{"formula": "V2NiB2", "sg": "Immm", "xc": "r²SCAN", "shear modulus [GPa]": 202.9, "E [GPa]": 490}
{"formula": "L12 Ru3Nb", "xc": "GGA-PBE", "shear modulus [GPa]": 128, "E [GPa]": 333}
{"formula": "Ru2EuSi2", "sg": "I4/mmm, tetragonal", "xc": "GGA-PBE", "shear modulus [GPa]": 69.9, "E [GPa]": 174}
{"formula": "Ti3Li2Br8", "sg": "P3m1, trigonal", "xc": "r²SCAN", "shear modulus [GPa]": 15.5, "E [GPa]": 39}
{"formula": "Li4Sc2P3Cl", "sg": "P-3m1", "xc": "r²SCAN", "shear modulus [GPa]": 33, "E [GPa]": 80}
{"formula": "Ti5SiTe2", "sg": "I4/mcm, tetragonal", "xc": "r²SCAN", "shear modulus [GPa]": 63, "E [GPa]": 163}
{"formula": "Ag3LiTe2", "sg": "P-1, triclinic", "xc": "r2SCAN+rVV10", "shear modulus [GPa]": 15, "E [GPa]": 41}
{"formula": "PdZr", "sg": "Cmcm, orthorhombic", "xc": "r²SCAN", "shear modulus [GPa]": 37, "E [GPa]": 101}